{"formula": "amorphous GeSe2", "case": "one Ne atom, at one cell's bottleneck, centred 2.62 Å from the nearest atom of the undisturbed glass, closest contact Ne to Se 2.84 Å, at the transition state", "xc": "r2SCAN+rVV10", "remark": "a learned potential made the glass", "highest harmonic normal-mode frequency of the gas species with the glass network fixed [cm⁻¹]": 190, "2nd highest guest harmonic frequency in the frozen-host approximation [cm⁻¹]": 130}
{"formula": "amorphous-phase MgSiO3", "case": "one Ne atom, at one cell's lowest site, centred 2.62 Å from the nearest atom of the undisturbed glass, closest contact Ne to O 2.71 Å, at rest", "xc": "r2SCAN+rVV10", "remark": "a learned potential made the glass", "highest harmonic normal-mode frequency of the gas species with the glass network fixed [cm⁻¹]": 180, "2nd highest guest harmonic frequency in the frozen-host approximation [cm⁻¹]": 120, "3rd highest harmonic vibrational wavenumber of the guest in the rigid glass [cm⁻¹]": 110}
{"formula": "amorphous-phase Sc2O3", "case": "one Ar atom, at one cell's bottleneck, in a ring of 4 Sc and 4 O atoms, centred 1.71 Å from the nearest atom of the undisturbed glass, closest contact Ar to O 2.35 Å, at the transition state", "xc": "r2SCAN+rVV10", "remark": "a learned potential made the glass; bonds of the glass change; a lower path may be missing", "highest harmonic normal-mode frequency of the gas species with the glass network fixed [cm⁻¹]": 320, "2nd highest guest harmonic frequency in the frozen-host approximation [cm⁻¹]": 260}
{"formula": "amorphous-phase MgAl2O4", "case": "one H2O molecule, at one cell's lowest site, centred 2.02 Å from the nearest atom of the undisturbed glass, closest contact H to O 1.50 Å, at rest", "xc": "r2SCAN+rVV10", "remark": "a learned potential made the glass; bonds of the glass change; for the intact gas, which may also react with the glass", "highest harmonic normal-mode frequency of the gas species with the glass network fixed [cm⁻¹]": 3620, "2nd highest guest harmonic frequency in the frozen-host approximation [cm⁻¹]": 2580, "3rd highest harmonic vibrational wavenumber of the guest in the rigid glass [cm⁻¹]": 1520, "harmonic wavenumber ν̃ of the 4th highest guest mode in a rigid glass matrix [cm⁻¹]": 1120, "harmonic wavenumber ν̃ of the 5th highest guest mode in a rigid glass matrix [cm⁻¹]": 780, "harmonic wavenumber ν̃ of the 6th highest guest mode in a rigid glass matrix [cm⁻¹]": 670}
{"formula": "SiOₓ (amorphous, x = 1.5, cell formula Si44O66)", "case": "one N2 molecule, at one cell's lowest site, centred 3.02 Å from the nearest atom of the undisturbed glass, closest contact N to O 2.94 Å, at rest", "xc": "r2SCAN+rVV10", "remark": "the glass is a bond-switching model", "highest harmonic normal-mode frequency of the gas species with the glass network fixed [cm⁻¹]": 2490, "2nd highest guest harmonic frequency in the frozen-host approximation [cm⁻¹]": 140, "3rd highest harmonic vibrational wavenumber of the guest in the rigid glass [cm⁻¹]": 120, "harmonic wavenumber ν̃ of the 4th highest guest mode in a rigid glass matrix [cm⁻¹]": 110, "harmonic wavenumber ν̃ of the 5th highest guest mode in a rigid glass matrix [cm⁻¹]": 100, "harmonic wavenumber ν̃ of the 6th highest guest mode in a rigid glass matrix [cm⁻¹]": 80}
{"formula": "methyl-terminated OSG (SiCOH) with Me/Si = 1.0 (Si22C22O33H66 cell)", "case": "one Kr atom, at one cell's lowest site, centred 2.41 Å from the nearest atom of the undisturbed glass, closest contact Kr to H 2.82 Å, at rest", "xc": "r2SCAN+rVV10", "remark": "the glass is a bond-switching model", "highest harmonic normal-mode frequency of the gas species with the glass network fixed [cm⁻¹]": 60, "2nd highest guest harmonic frequency in the frozen-host approximation [cm⁻¹]": 60, "3rd highest harmonic vibrational wavenumber of the guest in the rigid glass [cm⁻¹]": 50}
{"formula": "amorphous-phase As2Se3", "case": "one CO molecule, at one cell's bottleneck, centred 2.17 Å from the nearest atom of the undisturbed glass, closest contact C to Se 3.07 Å, at the transition state", "xc": "r2SCAN+rVV10", "remark": "a learned potential made the glass", "highest harmonic normal-mode frequency of the gas species with the glass network fixed [cm⁻¹]": 2140, "2nd highest guest harmonic frequency in the frozen-host approximation [cm⁻¹]": 180, "3rd highest harmonic vibrational wavenumber of the guest in the rigid glass [cm⁻¹]": 140, "harmonic wavenumber ν̃ of the 4th highest guest mode in a rigid glass matrix [cm⁻¹]": 100, "harmonic wavenumber ν̃ of the 5th highest guest mode in a rigid glass matrix [cm⁻¹]": 80}
{"formula": "amorphous-phase ZrSiO4", "case": "one Kr atom, at one cell's bottleneck, in a ring of 2 Zr, 4 Si and 6 O atoms, centred 1.66 Å from the nearest atom of the undisturbed glass, closest contact Kr to O 2.57 Å, at the transition state", "xc": "r2SCAN+rVV10", "remark": "a learned potential made the glass; bonds of the glass change", "highest harmonic normal-mode frequency of the gas species with the glass network fixed [cm⁻¹]": 240, "2nd highest guest harmonic frequency in the frozen-host approximation [cm⁻¹]": 140}